First-principles data

Crystal	Space group	System	Method	Remark	Result	observed
BaNiZnF6	P312	-	DFT-r2SCAN	-	wavenumber of the lowest-lying optical phonon at the Brillouin zone centre (negative if imaginary) 70.45 cm^-1	-
CoCu5	P4/mmm	uniaxially strained by +0.75% along [001]	DFT-r2SCAN	-	wavenumber of the lowest-lying optical phonon at the Brillouin zone centre (negative if imaginary) 87.28 cm^-1	-
SrCO3	R3m	-	DFT-r2SCAN	-	wavenumber of the lowest-lying optical phonon at the Brillouin zone centre (negative if imaginary) 138.6 cm^-1; orientationally averaged electronic relative permittivity εr,∞ 2.717; directionally averaged long-wavelength refractive index 1.648; birefringence (ne − no) -0.185	SrCO3 (Pnma): refractive index 1.61 (at 589 nm); SrCO3 (strontianite, Pnma): size of the birefringence 0.15 (single crystal, at 589 nm)
L11 PtCu	R-3m	(11-20) biaxial strain, ε = +4.5%	DFT-r2SCAN	-	wavenumber of the lowest-lying optical phonon at the Brillouin zone centre (negative if imaginary) 84.71 cm^-1	-
Sr2Rh3Al	R-3m	-	PET-OMat-S (machine-learned potential)	-	wavenumber of the lowest-lying optical phonon at the Brillouin zone centre (negative if imaginary) 58.94 cm^-1	-
Ca2Sc3GaTe8	Pm	on the lattice of Ca2Al3GaTe8	DFT-r2SCAN	-	wavenumber of the lowest-lying optical phonon at the Brillouin zone centre (negative if imaginary) -30.42 cm^-1; orientationally averaged electronic relative permittivity εr,∞ 8.274; directionally averaged long-wavelength refractive index 2.877	-
Gd3GaO	Pm-3m	uniaxially strained by -3.6% along [001]	DFT-PBEsol	not the ground state	wavenumber of the lowest-lying optical phonon at the Brillouin zone centre (negative if imaginary) 91.30 cm^-1	-
Sc2MoGa5	I4mm	-	PET-OMat-S (machine-learned potential)	-	wavenumber of the lowest-lying optical phonon at the Brillouin zone centre (negative if imaginary) 58.08 cm^-1	-
Ca4NAsTe	Cmcm	-	DFT-r2SCAN	-	wavenumber of the lowest-lying optical phonon at the Brillouin zone centre (negative if imaginary) 45.12 cm^-1; orientationally averaged electronic relative permittivity εr,∞ 7.011; directionally averaged long-wavelength refractive index 2.648	-
BaSi2	P6/mmm	uniaxially strained by -1% along [11-20]	DFT-PBEsol	-	wavenumber of the lowest-lying optical phonon at the Brillouin zone centre (negative if imaginary) -82.59 cm^-1	-
BaMg2P2O8	R-3	-	DFT-r2SCAN	-	wavenumber of the lowest-lying optical phonon at the Brillouin zone centre (negative if imaginary) 90.56 cm^-1; Tr(κL)/3 at 300 K 4.709 W/m·K; lattice thermal conductivity perpendicular to the c axis at 300 K 6.009 W/m·K; lattice thermal conductivity in the c direction at 300 K 2.109 W/m·K; κl,avg (300 K, no isotope scattering) 4.756 W/m·K	-
TiCu3	Pm-3m	-	optB88-vdW	-	wavenumber of the lowest-lying optical phonon at the Brillouin zone centre (negative if imaginary) 118.8 cm^-1	-
Zn2BiS	R-3m	-	DFT-r2SCAN	-	wavenumber of the lowest-lying optical phonon at the Brillouin zone centre (negative if imaginary) 55.00 cm^-1	-
MgFePt2	P4/mmm	(001) biaxial strain, ε = +0.5%	DFT-HSE06	-	wavenumber of the lowest-lying optical phonon at the Brillouin zone centre (negative if imaginary) 75.69 cm^-1	-
HfCu2Zn	P4/mmm	-	DFT-PBEsol	-	wavenumber of the lowest-lying optical phonon at the Brillouin zone centre (negative if imaginary) 80.53 cm^-1	-
Ba2Cd2P2O	I4/mmm	in the unit cell of Ba2Sr2P2O	DFT-r2SCAN	-	wavenumber of the lowest-lying optical phonon at the Brillouin zone centre (negative if imaginary) -74.11 cm^-1	-